Calculated properties

With HSE, we obtain for C incorporated on the P sublattice (C_P) (site 1 of 4) in As1 In2 P1 in Cm (sublattice concentration 1/8) (remark: doubtful: it includes the strain energy of another functional's geometry) a substitution energy E_sub of 3.83 eV.
With r²SCAN, we obtain for a neutral S vacancy (4-fold site) in Hf4CuS8 in I-4m2 (26-atom cell) an electronic density of states near the Fermi level (within about 0.4 eV) of 0.306 states/eV per atom.
Calculations on Cu4Mg2SiGeSe3S5 in Cm with LDA yield a hole effective mass (harmonic mean over directions) of 0.456 m₀.
With r²SCAN, we obtain for Au incorporated on the Hg sublattice (Au_Hg) (site 1 of 2) in Cd3 Hg2 Mg1 S6 in Cm (sublattice concentration 1/6) a substitution energy E_sub of 1.47 eV.
With HSE, we obtain for a (10-10)-oriented surface of Mo3 Nb4 V2 in P-3m1 (slab thickness = 7.8 Å) an electronic density of states near the Fermi level (within about 0.2 eV) of 0.768 states/eV per atom.
With MS0, we obtain for In incorporated on the Hf sublattice (In_Hf) in Co7 Ge6 Hf4 in Im-3m (sublattice concentration 1/8) (remark: doubtful: it includes the strain energy of another functional's geometry) a substitution energy E_sub of 2.67 eV.
Calculations on a (100)-oriented surface of Ag2 S3 in Fdd2 (slab thickness = 9.0 Å) with WC yield an electron affinity (EA) of 4.72 eV.
Calculations on a neutral Zn vacancy in Pd2Au5Zn in Pbam (32-atom cell) with PBEsol+DMFT yield a largest lasting magnetic moment of any d shell in the paramagnetic regime of 0.008 Bohr magnetons and an instantaneous d-shell moment (maximum over sites) of 0.599 Bohr magnetons.
With GGA-PBEsol, we obtain for a neutral vacant C site (Va_C) (site 1 of 3) in C3 N1 Ti3 Zr1 in R3m (32-atom cell, chemical potentials of the pure elements) an E_f of 1.15 eV.
Calculations on a (10-10)-oriented surface of Al1 Au4 Mg1 Zn2 in R-3m (slab thickness = 5.2 Å) with GGA-PBEsol yield a calculated bandgap energy of 0.00 eV.
Calculations on CoCuAl2 in Fm-3m with EAM (force field) yield a lowest optical phonon frequency at Γ (imaginary shown as negative) of 161.1 cm-1.
Calculations on Hf incorporated on the Sr sublattice (Hf_Sr) in Au1 Ge1 In2 Sr1 in I4mm (sublattice concentration 1/5) with GGA-PBEsol yield a unit cell dimension a of 4.456 angstrom, a length of lattice vector c of 11.83 angstrom, an average nearest-neighbor distance at the 16-coordinate dopant site of 3.516 angstrom and a change in average atomic volume of -2.427 %.
Calculations on In incorporated on the Si sublattice (In_Si) (site 3 of 3) in β′-Mg9Si5 (sublattice concentration 1/10) with rSCAN yield an electronic density of states near the Fermi level (within about 0.4 eV) of 0.157 states/eV per atom.
Calculations on Sc2 Sn1 in P4/nmm with GGA-PBEsol yield an electronic density of states near the Fermi level (within about 0.4 eV) of 0.966 states/eV per atom.
With HSE, we obtain for a (110)-oriented surface of In2 Se1 Sn1 in I-42d (slab thickness = 6.7 Å) a calculated bandgap energy of 0.65 eV.
With r²SCAN, we obtain for a neutral interstitial H atom (H_i) in Al1 Pd2 Y2 in P4/mbm (cell size N_atoms = 30) a maximum host-atom displacement of 0.120 angstrom.
With GGA-PBEsol, we obtain for CaZnSbH in R-3m a calculated widest DOS gap near the Fermi level E_F of 0.438 eV and a calculated electronic gap between occupied and empty levels of 0.438 eV.
Calculations on Sb substituting for Si (6-fold site) in Zr2Ni12Si7 in P-3 (1 in 14) with GGA-PBEsol yield a substitution energy E_sub of 1.17 eV.
With r²SCAN, we obtain for Pt substituting for V in YVO4 in I41/amd (25% Pt) a total magnetization of the cell of 0.997 Bohr magnetons and a largest on-site spin moment of 0.449 Bohr magnetons.
Calculations on a (10-10) film of Al3 Ca3 Ir1 Si2 (about 12 Å thick, orientation given in the ordered crystal's axes, with magnesium in place of the outermost calcium) with HSE yield a vacuum work function of 4.08 eV.
Calculations on a sheet of Re2 S1 Se1 Te2 in P-1 (N = 2 layers) with r²SCAN yield an average electron effective mass of 1.53 m₀.
With GGA-PBEsol, we obtain for a neutral Au-on-Rh antisite in La2Rh2Au in Cmmm (25-atom cell) an electronic density of states near the Fermi level (within about 0.4 eV) of 0.630 states/eV per atom.
Calculations on a (110)-oriented surface of Mg1 Pt1 Rh1 Sc1 in F-43m (slab thickness = 8.9 Å) with GGA-PBEsol yield a γ_surf of 1.59 J/m2.
With HISS+SOC, we obtain for the (11-20) surface of K5AuP2 in R-3m (8.3 Å film) a calculated bandgap energy of 0.39 eV.
With r²SCAN, we obtain for a neutral Al antisite on the Fe site (Al_Fe) (14-fold site) in Al5 Fe10 Ga1 in C2 (cell size N_atoms = 32) an electronic density of states near the Fermi level (within about 0.4 eV) of 0.582 states/eV per atom, a DOS spin polarization near E_F of -47.48 %, a total magnetization of the cell of 41.75 Bohr magnetons and a largest on-site spin moment of 2.633 Bohr magnetons.
Calculations on MgZnS2 in Pnma with mBEEF (remark: doubtful: it includes the strain energy of another functional's geometry) yield a formation energy from the elements of -1.17 eV per atom.
With OFR2, we obtain for Cd incorporated on the In sublattice (Cd_In) (6-fold site) in inverse spinel MgIn2O4 in Imma (sublattice concentration 1/8) a total magnetization of the cell of 0.999 Bohr magnetons and a largest on-site spin moment of 0.158 Bohr magnetons.
With GGA-PBEsol, we obtain for Nb5W in C2/m an electronic density of states near the Fermi level (within about 0.4 eV) of 1.187 states/eV per atom.
Calculations on C1 Si5 in P-4m2 with LDA yield an electronic density of states near the Fermi level (within about 0.4 eV) of 0.059 states/eV per atom.
Calculations on a (010)-oriented surface of Al2 In1 N4 Sc1 in C2/m (slab thickness = 7.6 Å) with HISS yield a calculated bandgap energy of 1.20 eV.
With HISS, we obtain for a (100)-oriented surface of In5 N2 P2 Sb1 in I-4m2 (slab thickness = 7.8 Å) a calculated bandgap energy of 0.00 eV.
Calculations on Bi1 Ca1 O6 Sb1 in P312 with HSE yield an atomic volume of 14.1 Å^3/atom.